Calculated properties

HISS run on interstitially incorporated O close to where the SiO2 film meets the 4H-SiC(11-20) substrate, 1.1 Å into the 4H-SiC from interface 2, bonded to 2 Si at charge 0, bonded to 2 Si at charge -2 (remark: one site in one model; its rebonding leaves an atom further out short of a bond; the defect moves or rebonds away from this site; its depth differs with its charge; the same calculation in HSE06 missed its lab check) finished: E_t − E_v (0/-1), 4H-SiC = 1.89 eV